Computed values

## bimolecular gas-phase exchange CoCl2 + Al(C2H5)3 → Co(C2H5)Cl + Al(C2H5)2Cl
r2SCAN-D4//ωB97X-D3(BJ) results
remark: not checked against measurements
enthalpy change from reactants to products at 298 K: -13.2 kJ mol⁻¹

## vapor-phase abstraction reaction of Ta(CH3O)5 with fluorine atoms producing Ta(CH3O)4(HCHO) and HF
r2SCAN-D4//ωB97X-D3(BJ) results
remark: the same calculation in ωB97M-V missed its lab check on transition metals' reaction enthalpies
enthalpy change from reactants to products at 298 K: -185.5 kJ mol⁻¹

## gas-phase oxidative addition CuCp + HI → CuHCpI
PBE0-D3(BJ)//ωB97X-D3(BJ) results
remark: the same calculation in ωB97M-V missed its lab check on transition metals' reaction enthalpies; a species has a lower, rearranged form; a species is a high-lying triplet, not what would really form
enthalpy change from reactants to products at 298 K: 21.7 kJ mol⁻¹

## gas-phase reaction CH2CCHCHCHCCH → CH2CCHCCCCH + H2
CCSD(T)//PBE0-D3(BJ) results
remark: not checked against measurements
molar enthalpy of reaction at 298 K: 177.5 kJ mol⁻¹

## gas-phase reaction CHCCHCCO → CHCCCCO + H
CCSD(T)//PBE0-D3(BJ) results
molar enthalpy of reaction at 298 K: 352.3 kJ mol⁻¹

## bimolecular gas-phase exchange TaBr5 + SiH(CH3)3 → TaHBr4 + SiBr(CH3)3
ωB97M-V//ωB97X-D3(BJ) results
remark: not checked against measurements
enthalpy change from reactants to products at 298 K: -4.7 kJ mol⁻¹
reaction Gibbs energy ΔrG at 100 °C and 1 bar: -9.9 kJ mol⁻¹
reaction Gibbs energy ΔrG at 200 °C and 1 bar: -11.5 kJ mol⁻¹
reaction Gibbs energy ΔrG at 300 °C and 1 bar: -13.2 kJ mol⁻¹
reaction Gibbs energy ΔrG at 400 °C and 1 bar: -14.8 kJ mol⁻¹

## the gas-phase ligand exchange WHCl4 + SiH4 → WH2Cl3 + SiH3Cl
r2SCAN-D4//ωB97X-D3(BJ) results
remark: not checked against measurements; a structure keeps a stray imaginary mode; strong spin-orbit coupling is left out
enthalpy change from reactants to products at 298 K: -0.9 kJ mol⁻¹

## bimolecular gas-phase exchange GaH2(CH3) + BH3 → GaH3 + BH2CH3
PBE0-D3(BJ)//ωB97X-D3(BJ) results
remark: not checked against measurements
enthalpy change from reactants to products at 298 K: -26.1 kJ mol⁻¹